DFT results

Calculations on rubidium tetratitanate (Rb$_{2}$Ti$_{4}$O$_{9}$) [C2/m, no. 12] with r2SCAN + SOC yield an energy separation of the spin-split valence bands of 0.00 meV, a valence-band spin-splitting coefficient α of 0.00 eV Å, an energy separation of the spin-split conduction bands of 0.00 meV and a CB spin-splitting coefficient α of 0.00 eV Å. With r2SCAN + SOC, we obtain for ordered Rb$_{0.8}$K$_{0.2}$Br [Immm, no. 71] an energy separation of the spin-split valence bands of 0.00 meV, a valence-band spin-splitting coefficient α of 0.00 eV Å, an energy separation of the spin-split conduction bands of 0.00 meV and a CB spin-splitting coefficient α of 0.00 eV Å.